amorphous InGaZnO4 of low density (4.75 g/cm³), H atom (of a hydroxyl; nearest O at 1.002 and 1.59 Å; its O has Ga at 1.88 Å (which has 4 O), In at 2.14 Å (5 O)) at interstitial H (charge -1; as a hydroxyl; nearest metals Ga at 2.4 Å, Zn at 2.7 Å, In at 2.7 Å, In at 2.9 Å and Ga at 2.9 Å) by HSE06 on r2SCAN geometries (remark: such values missed their lab check, which had only other elements; a learned potential made the glass; it may ionize in a larger cell; metals trap two of the electrons, and in HSE06 such forms are almost never as stable as charge +1) → quadrupole coupling C_Q of ²H 0.184 MHz, field-gradient asymmetry η 0.13